[r2SCAN] Mg2MnNi2Cu (space group Cmcm), (001) facet: surface formation energy = 1.6 J/m2
[r2SCAN] Ta3Mo8N18 (space group Amm2), (320) facet: surface formation energy = 2.2 J/m2
[r2SCAN] HfTi2VO6 (space group R3), (11-23) facet: surface formation energy = 1.5 J/m2
[PBEsol] Hf4Ti2C2N3 (space group C2/m), (131) surface: surface formation energy = 1.9 J/m2
[r2SCAN] Co2NiPt3 (space group Cmmm), (131) facet: surface formation energy = 2.0 J/m2
[r2SCAN+rVV10] Ti2Ru4SnSi (space group I41/amd), (101) surface: surface formation energy = 2.9 J/m2
[r2SCAN] Mn7Ni8Al5 (space group P4/mmm), (101) surface: surface formation energy = 1.9 J/m2
[r2SCAN] CaScHf2N4 (space group R-3m), (01-18) facet: surface formation energy = 1.4 J/m2
[r2SCAN] Na2Sr2(O2)3 (space group I2_13), (310) facet (remark: may be polar): surface formation energy = 0.7 J/m2
[r2SCAN] Hf3CoIrCuInSb2 (space group Pm), (21-1) facet: surface formation energy = 1.0 J/m2
[r2SCAN] Mn3NiGe3 (space group Pnma), (101) facet: surface formation energy = 1.3 J/m2
[r2SCAN] cesium chromate (Cs2CrO4) (space group Pnma), (210) facet, no spin: surface formation energy = 0.2 J/m2
[r2SCAN+rVV10] CsIr4Al3Ge (space group P4/nmm), (001) surface: surface formation energy = 0.1 J/m2
[r2SCAN] Ti3MoC4 (space group P6_3/mmc), (20-23) facet (remark: perhaps lowered by a distortion): surface formation energy = 3.0 J/m2
[r2SCAN] pyrochlore indium germanate, (110) facet: surface formation energy = 1.3 J/m2
[r2SCAN+rVV10] Sc4Zr9S24 (space group P-3m1), (01-13) facet: surface formation energy = 0.8 J/m2
[LDA] MAB phase Mo2AlB2, (061) facet: surface formation energy = 2.9 J/m2
[r2SCAN+rVV10] LiCa2AsSe (space group P63/mmc), (10-12) surface (remark: perhaps lowered by a distortion): surface formation energy = 1.0 J/m2
[r2SCAN] CsGaTe2 (space group C2/c), (130) facet: surface formation energy = 0.1 J/m2
[r2SCAN] sodium gallate (NaGaO2) (space group Pna2_1), (100) facet: surface formation energy = 1.1 J/m2
[r2SCAN] half-Heusler TiIrAs, (100) facet: surface formation energy = 2.2 J/m2
[r2SCAN] Zr19Te20 (space group Pm), (10-1) facet: surface formation energy = 1.0 J/m2
[r2SCAN] FeNi15Ga2Sb2 (space group R-3m), (0001) facet: surface formation energy = 1.5 J/m2
[r2SCAN] Mo3GaSi5 (space group Pnma), (102) facet: surface formation energy = 1.8 J/m2